DFT results

formula  symmetry  method  result
rhombohedral ordered Mg₀.₇₅Hg₀.₂₅Br₂  R-3m  r2SCAN+rVV10  minimum Mg–Br interatomic distance 2.68 Å; minimum Hg–Br interatomic distance 2.80 Å
monoclinic C₁₂H₆N₄  C2/c  r2SCAN+rVV10  minimum C–H interatomic distance 1.08 Å; minimum C–N interatomic distance 1.15 Å; d_NN(C–C) 1.39 Å
orthorhombic Hf₂TiRh₅  Pbam  r²SCAN  minimum Ti–Rh interatomic distance 2.56 Å; minimum Hf–Rh interatomic distance 2.69 Å
orthorhombic Ba₂BiScTi₂O₉  Cmmm  r²SCAN  minimum Ti–O interatomic distance 1.92 Å; minimum Sc–O interatomic distance 2.00 Å; minimum Bi–O interatomic distance 2.75 Å; minimum Ba–O interatomic distance 2.82 Å